Computed values

tetragonal intermetallic MnCu$_{4}$Hg$_{5}$ (space group P4/mmm), +1.2% biaxial strain in the (001) plane by r²SCAN → a 3.177 Å, unit-cell parameter c 16.62 Å, mass per unit volume 12.99 g cm⁻³, average nearest-neighbor distance 2.781 Å, min. Hg–1NN distance 2.762 Å, largest Hg–ligand distance in the first coordination shell 3.636 Å
orthorhombic iron nickel boride FeNi$_{2}$B (space group Pnma), +1.5% biaxial strain in the (001) plane by GGA-PBEsol → a 5.308 Å, lattice parameter b 6.671 Å, unit-cell parameter c 4.264 Å, mass per unit volume 8.096 g cm⁻³, average nearest-neighbor distance 2.031 Å, min. Ni–1NN distance 2.019 Å